Crystal	Space group	System	Functional	Atomic volume [Å^3/atom]
Mg5TeSe4	Immm	-	CHGNet 0.3.0 (machine-learned potential)	22.0
HfNiSi3	P2/m, No. 10	+0.8% (100) biaxial strain	r2SCAN	14.8
LiMnAu2	Fm-3m, No. 225	-	PBEsol	15.0
Sn2GeSeTe2	P3m1, No. 156	-1% (0001) biaxial strain	r2SCAN	29.5
C6H12S2	P-1, No. 2	pressurized to 1.5 GPa	HSE06+D3	9.0
Fe3Ir2PdNi6	Pmm2	-1.2% biaxial strain in the (001) plane	SevenNet-l3i5 (machine-learned potential)	12.1
Ba2SrCu3As3	R32, No. 155	ε_[11-20] = -0.5%, uniaxial	PET-OMat-S (machine-learned potential)	24.7
NbCoAl5	P4/mmm, No. 123	-	PET-OMat-S (machine-learned potential)	15.5
WAu4	I4/mmm, No. 139	-	PBEsol	16.6
Cs2GeTe2	Ibam, No. 72	-	PET-OMAD-S+D3(BJ) (machine-learned potential)	41.7
VCr2InB4	Pmmm, No. 47	-	HSE06	9.4
ordered Ge0.5Si0.5O2	C2221, No. 20	+0.5% (010) biaxial strain	PET-OMat-S (machine-learned potential)	15.5